hydroxylated monoclinic HfO2(001), with 7.6 bridging OH per nm², surface O atom (bonded to 2 Hf, and to Al of the adsorbate; 0.6 Å below the adsorbate-free surface's top heavy atom) beside the adsorbed product of the step O-H* + AlMe2Cl → O-AlMeCl* + CH4, coverage 0.95 per nm²
functional: r2SCAN+rVV10
remark: the product may have lower forms
length of the shortest oxygen–hafnium bond: 2.08 angstrom
longest O–Hf bond length: 2.19 angstrom
interatomic distance of the O-Al bond (substrate to adsorbate): 1.82 angstrom